First-principles data

| Formula | Symmetry | Case | Functional | Remark | Result | experimental value |
|---|---|---|---|---|---|---|
| orthorhombic ScVGe4(110) surface | F222 | 4.3 Å thick film | LDA | - | theoretical band gap 0.0 eV | - |
| rhombohedral Sn2Si3C5 | R3m | point defect B_Si (site 2 of 3), 1/9 substitution | PBEsol | - | substitution energy 2.6 eV | - |
| GeSiO4 | P21 | - | PBE+D3(BJ) | - | theoretical widest gap near the Fermi level 4.225 eV; theoretical gap between filled and empty levels 4.225 eV | - |
| monoclinic BiInSb2Te6 | Cm | - | PBE+D3(BJ) | - | volume 32 Å³/atom | - |
| GaAlO3 | - | Hg substituting for Ga in a sheet, 1 in 7 | HSE06 | doubtful | ionization energy 9.1 eV | - |
| monoclinic ScGaO3(100) surface | C2/m | 12.5 Å thick film | LDA | - | theoretical band gap 3.4 eV | - |
| trigonal InGa3Se4 | P3m1 | point defect V_Se^× (site 2 of 4), supercell size: 32 atoms | HSE06@PBE | doubtful | theoretical widest gap near the Fermi level 0.614 eV | - |
| orthorhombic TaWO4 | Cmmm | - | PBE | doubtful: the cell's symmetry or starting geometry may have kept it from a lower structure | density of states within about 0.4 eV of the Fermi level 0.433 states/eV per atom | - |
| rhombohedral Al2NP | R3m | point defect S_P, dopant: S, 25% | PBE+D3(BJ) | - | theoretical gap between filled and empty levels 0.000 eV | - |
| TiW | P21/m | (001) surface, 20.5 Å film | PBEsol | - | density of states within about 0.2 eV of the Fermi level 1.277 states/eV per atom | - |
| trigonal SnPtSSe3 | P3m1 | point defect Sn_Se^× (site 3 of 3), 24 atoms per supercell, pure elements as reference | optB88-vdW | doubtful: it includes the strain energy of another functional's geometry | formation energy 0.6 eV | - |
| alpha-copper indium diselenide(110) surface | - | 4.2 Å thick film | PBE | - | electron affinity 4.1 eV | CuInSe2 (chalcopyrite, I-42d): electron affinity = 4.6 eV (300 K) |
| tetragonal BaFe2PAs | I4mm | - | RPBE | - | density of states within about 0.2 eV of the Fermi level 0.589 states/eV per atom | - |
| trigonal RhCo2 | P-3m1 | - | RPBE | doubtful: it includes the strain energy of another functional's geometry | formation energy 0.1 eV/atom | - |
| orthorhombic ZrTiLi2 | Imma | - | PW91 | - | theoretical band gap 0.0 eV | - |
| PbGePBr | Pmn21 | sheet, 1 layer | LDA | doubtful: it includes the strain energy of another functional's geometry | formation energy -0.4 eV/atom | - |
| tetragonal Mn2ZnAl | P4/mmm | - | PBE | - | density of states within about 0.2 eV of the Fermi level 0.710 states/eV per atom; mean Fermi velocity 3.662 10⁵ m/s; spin polarisation near the Fermi level -50.92 %; largest spin moment on one atom 2.646 μB | - |
| orthorhombic Sn3GeO8 | Immm | point defect Ga_Sn (site 2 of 2), 1/6 substitution | LDA | - | lattice constant a 6.178 Å; lattice constant b 6.532 Å; lattice constant c 6.569 Å; mean distance from the doped site to its 6 nearest neighbours 1.988 Å; change in volume per atom -1.732 % | - |
| Al5InAs6 | Cm | - | r2SCAN | doubtful: it includes the strain energy of another functional's geometry | formation energy -0.6 eV/atom | - |
| wurtzite AlN | P63mc | (10-10) surface, 5.4 Å film | PBEsol | doubtful: it includes the strain energy of another functional's geometry | surface energy 2.2 J/m2 | - |
| cubic lanthanum hexaboride | Pm-3m | - | PBE+D4 | - | density of states within about 0.4 eV of the Fermi level 0.129 states/eV per atom | - |
| orthorhombic Au3TaS2Te2 | Cmm2 | point defect Bi_Te, doped with 12.5% bismuth, biaxially strained by -0.8% in the ordered crystal's own (010) plane | LDA | - | lattice constant a 8.106 Å; lattice constant b 8.735 Å; lattice constant c 5.881 Å; mean distance from the doped site to its 4 nearest neighbours 2.779 Å; change in volume per atom -0.162 % | - |
| trigonal MgSn2Zn3S3Se3 | P31m | - | PET-OMat-S (machine-learned potential) | - | volume 26 Å³/atom | - |
| monoclinic CdZn3O4 | Cm | - | PBEsol | - | shortest distance between two atoms 1.945 Å | - |
| monoclinic AlB2N3 | Cm | - | PBE+D3(BJ) | doubtful: it includes the strain energy of another functional's geometry | formation energy -0.9 eV/atom | - |
| calcite-type aluminum orthoborate | R-3c | point defect P_O, dopant: P, 16.7% | r2SCAN | - | lattice constant a 4.793 Å; lattice constant c 14.33 Å; mean distance from the doped site to its nearest neighbour 1.821 Å; change in volume per atom 18.85 % | - |
| monoclinic BiSbTe4 | C2/m | - | r2SCAN | - | density of states within about 0.2 eV of the Fermi level 0.523 states/eV per atom | - |
| TaMo2CrN4 | P-6m2 | neutral Cr vacancy, 32-atom cell | LDA | - | density of states within about 0.4 eV of the Fermi level 0.395 states/eV per atom | - |
| rhombohedral yttrium(III) selenide | R-3m | 2D sheet, layer number N = 1 | LDA | - | cleavage energy 0.2 J/m2 | - |
| In2GaAl3P3As3 | Cm | (010) surface, 6.1 Å film | r2SCAN | - | surface energy 0.9 J/m2 | - |
| orthorhombic Si3C2Ge | Imm2 | - | PBEsol | - | volume 13 Å³/atom | - |
| magnesium oxide(110) surface | - | 10.4 Å thick film | r2SCAN | - | theoretical band gap 2.7 eV | bulk MgO (rock-salt, Fm-3m): band gap = 7.8 eV (approximate) |